DFT results

gaseous NiCp(NO) by PBE0-D3(BJ) → energy of the triplet relative to the broken-symmetry singlet 94.5 kJ/mol